Simulation summary

When a neutral Hg vacancy in BeHgGeSe4 in I-4 (35-atom cell) is calculated with DFT-HSE06, the theoretical widest gap near the Fermi level is 1.339 eV, the theoretical gap between filled and empty levels is 0.000 eV, the net spin moment of the cell is 2 μB and the largest spin moment on one atom is 0.234 μB.
We ran rev-vdW-DF2 on NbCl₃Br in #12 and found that its shear modulus (Hill average) is 9.57 GPa, its Young's modulus (Hill average) is 24.45 GPa and its Poisson's ratio (Hill average) is 0.278.
We ran DFT-HSE06 on a neutral nickel-site vacancy (next to 8 Ni and 4 Ta) in TaNi₆In in #123 (32-atom cell, from the pure elements) (remark: doubtful: it includes the strain energy of another functional's geometry) and found that its formation energy is 2.1 eV.
When FePt₂Ni(100) in #119 (7.4 Å film) is calculated with HISS, the work function is 4.8 eV.